With RPBE//rev-vdW-DF2, we obtain for the reaction Ni(Me-amd)2(g) + 1/3 Si3H8(g) → NiSi(s) + 2 CH3NC(CH3)NCH2(g) + 7/3 H2(g) (Me-amd: N,N'-dimethylacetamidinate) (remark: this method missed its lab check, putting depositions too far uphill) a reaction energy without zero-point or thermal corrections of 0.47 eV, a thermodynamic driving force as ΔG of reaction at 200 °C, each gas at 1 bar of -1.72 eV, a thermodynamic driving force as ΔG of reaction at 300 °C, each gas at 1 bar of -2.10 eV and a thermodynamic driving force as ΔG of reaction at 400 °C, each gas at 1 bar of -2.49 eV.

With r²SCAN, we obtain for an O atom (bonded to 2 In and 2 Zn; to 3 In and 1 Zn without the defect; 2.25 Å from the defect) at an O vacancy holding one H (charge +1; as H on metal; the missing O was bonded to 1 In and 3 Zn; nearest metals Zn at 1.7 Å, Zn at 2.0 Å, Zn at 2.3 Å, In at 2.8 Å and In at 3.1 Å) in a-In-Zn-O (cation ratio In:Zn = 1:2) (remark: not checked against measurements; a learned potential made the glass; includes a lasting rearrangement of the glass; without the cell's charged background, about 0.2 eV higher per unit of positive charge; with the core hole its sign may differ) an initial-state ΔBE(O 1s) vs. the O mean in the defect-free film of -0.19 eV and an initial-state O 1s core-level binding energy shift relative to the same atom in the defect-free structure of 0.22 eV.

Calculations on OH-decorated Si dangling bond with three Si back-bonds near the Si2N2O/Si(001) interface (1.0 Å into the Si from interface 2) with HISS (remark: one site in one model; the site was built around H, so may be tight; a lower structure may be missing; its depth differs with its charge; not checked against measurements) yield a ΔE_pass vs. O2 and H2 molecules, Fermi level at the Si midgap (exothermic < 0) of -4.10 eV and an E(products) − E(reactants) for passivation by H2O yielding 1/2 H2, with εF at silicon midgap of -1.34 eV.

With HSE06 on r2SCAN geometries, we obtain for Fd-3m diamond containing 2.8×10²¹ cm⁻³ of substitutional Al (1.56% of all C sites) (periodic array of neutral dopants, at the undoped r2SCAN lattice, no spin-orbit coupling) (remark: not checked against measurements; its carriers are neither clearly free nor bound) a shift upon doping of the lowest component of the split minority-spin CBM of 0.013 eV, a minority-spin CB edge spectral weight in the lowest split component of 43 %, a dopant-induced shift ΔE of the second-lowest sublevel of the minority-spin conduction-band edge of 0.128 eV and a minority-spin spectral weight of the second-lowest level of the split conduction band edge of 51 %.

Calculations on wurtzite ZnO doped with 16.7% Mn on the cation sites (stress-free, one quasi-random Zn40Mn8O48 cell) with r²SCAN (remark: not checked against measurements) yield a unit-cell parameter a of 3.258 Å and a c lattice parameter of 5.242 Å.

With r²SCAN, we obtain for a free-standing 0.63 nm diameter [110] nanowire of Os2Al3 in I4/mmm (10 atoms per repeat, as Al6Os4) (remark: magnetic here, unlike the bulk, perhaps spuriously; functionals differ widely on its moments; another spin state competes) a g(EF), electronic density of states per atom at the Fermi level of 0.403 states/(eV atom).

With RPBE//rev-vdW-DF2, we obtain for the step c-[CH2CH2CH2CHCH2CH2CHCH](ad) → cod(ad) + H(ad) on the (100) facet of Ir (cod: 1,5-cyclooctadiene) a forward activation barrier from the adsorbed reactant of 0.50 eV.

With r2SCAN ΔSCF, we obtain for the Ge_{Si}-V_{N} complex in beta-silicon nitride (charge +3, on the N site with 3 Si at 1.73 Å, atom: N with 1 Ge at 1.75 Å and 2 Si at 1.76 Å, 1.8 Å from the defect) (remark: such values missed their lab check) a nitrogen 1s core-electron binding energy minus its value at the same site in the defect-free lattice of 2.14 eV, a N 1s core-level binding energy shift relative to the average over N sites in the perfect crystal of 2.25 eV, an initial-state contribution to the N 1s core-level shift relative to the same site in the perfect crystal of 2.49 eV and a final-state relaxation contribution to the N 1s BE shift from the perfect-lattice value at the same site of -0.35 eV.

With r2SCAN+rVV10, we obtain for a Ga atom (in C2H6Ga; bonded to 2 C, and to 2 O of the surface) of reacted GaMe3 (split into C2H6Ga (on O) and CH3O (with O from the slab, with no bond to the surface)) on bare Cu2O(111) surface (coverage 0.81 per nm²) (remark: another termination may be more stable; the surface is metastable, as it has a lower form; includes a rearrangement of the slab; other products may be lower) an interatomic distance between bonded Ga and C atoms of 1.96 Å, a shortest adsorbate–surface Ga–O distance of 1.97 Å, a distance from Ga to the farthest surface O atom bonded to it of 1.98 Å and a height above the topmost non-hydrogen atom of the adsorbate-free surface of 1.6 Å.

With GGA-PBEsol, we obtain for a 4-atom Mg cluster on bare rutile TiO2(110) (lowest form found, unreacted with the surface) (remark: the same calculation in r2SCAN+rVV10 missed its lab check; the program warned about an electronic state; depends on the slab's thickness) a dissociation energy for loss of one atom as an isolated adatom of -0.40 eV.

Calculations on the reaction Ru(dmbd)(CO)3* → Ru(dmbd)(CO)2* + CO* on Ru(10-15) precovered with 1.2 dmbd per nm² (1.69 nm² cell, dmbd: 2,3-dimethylbutadiene) with RPBE//rev-vdW-DF2 (remark: an adsorbed state may be short-lived; only an estimate, as no saddle converged; the top lies below the separated reactants or products) yield a forward activation barrier from the adsorbed reactant of -0.27 eV.

With PBEsol on rescaled r2SCAN geometries, we obtain for He bound to the Ir vacancy in iridium oxide in No. 136 (He next to 6 O, including the vacancy's formation, He taken from He gas, removed Ir referred to the pure element) (remark: not checked against measurements) a solution energy without ZPE correction of 4.04 eV and an energy of dissolution (r2SCAN ZPVE included) of 4.13 eV.

Calculations on monolayer GaS supported by a polar CuBiP2S6 monolayer (√3×√3 on 1×1 cells, rotated by 30°, the polar layer strained to fit, the polar layer's dipole towards GaS, which lies on its side with the Cu) with optB86b-vdW (remark: not checked against measurements) yield a distance from the top atomic plane of the lower layer to the bottom atomic plane of the upper layer of 3.120 Å and a vacuum-to-vacuum electrostatic potential step (top minus bottom) of 0.296 V.

Calculations on the recoil ejection of Cl from the surface of AlN(0001), with NH2 on three in four of the top Al atoms and NH3 on the rest, then modified (NH2 replaced by Cl: 1.0 per nm²) (kick along the outward normal to the Cl atom, which has 1 Cl-Al bond to the surface and lies 0.22 Å below the highest atom, 1.00 nm² cell at 0 K, one trajectory after a recoil of 6.736 eV) with r2SCAN molecular dynamics yield a peak magnitude of the restoring force acting on the Cl recoil of 1.22 eV/Å, a displacement of Cl along the outward surface normal at the maximum restoring force of 0.44 Å, an ejection angle from the surface normal as the Cl clears the surface of 1 degrees, an E∥ of Cl as it clears the surface of 0.00 eV, a kinetic energy of the substrate when Cl clears the surface of 0.47 eV and a maximum atomic displacement in the slab as the Cl atom clears the surface of 0.50 Å.

With HSE06 on r2SCAN geometries, we obtain for a Zn atom (bonded to 4 O; 3.60 Å from the defect) at an O vacancy (charge +2; the missing O was bonded to 3 In and 1 Ga; nearest metals In at 2.0 Å, In at 2.2 Å, Ga at 2.4 Å, In at 2.8 Å and Zn at 3.6 Å) in amorphous InGaZnO4 of low density (4.75 g/cm³) (remark: such values missed their lab check; a learned potential made the glass; includes a lasting rearrangement of the glass) a ⁶⁷Zn quadrupole coupling C_Q (eQV_zz/h) of -17.3 MHz.

With PBEsol on r2SCAN geometries, we obtain for a recoiling Ga atom in GaN in P63mc (wurtzite structure, bonded to 4 N, 192-atom cell at 0 K, kicked along [0.91 -0.22 -0.69 -1], 48° from pointing at a bonded neighbour, on a line that passes 0.9 Å from the N atom 4.5 Å ahead, one trajectory after a recoil of 29.7 eV) (remark: not checked against measurements) a stored energy of the relaxed damage of 10.70 eV.